compound  case  functional  In-Cl bond distance to the departing ligand in the reactant complex [Å]  total Wiberg-Mayer bond order to the leaving ligand  compliance-based force constant of the bond that breaks [N/m]  net Bader charge on the leaving group in the reactant [e]  electronic dissociation energy with fragments kept at their geometries in the reactant [kJ mol⁻¹]
gas-phase reaction InCl2(Me-amd) → InCl(Me-amd) + Cl  Me-amd: N,N'-dimethylacetamidinato  PBE0-D3(BJ)  2.327  0.86  204  -0.61  401
gas-phase reaction InHCl2 → InHCl + Cl  -  PBE0-D3(BJ)  2.314  0.92  215  -0.58  392